DFT results

4H-silicon carbide, O–Al defect pair (O_C–Al_Si), 4H polytype, charge 0, spin 1/2, on the hexagonal site of C and the quasi-cubic site of Si, about C1 symmetry, nucleus: Si with 4 C at 1.87 to 1.89 Å, 2.9 Å from the atom with the most spin, the 3rd highest in isotropic coupling's size of 3 such
functional: r2SCAN on HSE06 geometries
remark: the isotropic part lacks core polarization
isotropic HFCC of ²⁹Si: -30.7 MHz
²⁹Si anisotropic hyperfine parameter b (with A∥ = a + 2b): -2.42 MHz